Simulation summary

compound	space group	system	method	density of states within about 0.2 eV of the Fermi level [states/eV per atom]	mean Fermi velocity [10⁵ m/s]
TiWRu2	P4/mmm	+3% biaxial strain in the (001) plane, other dimensions held	PW91	0.798	3.887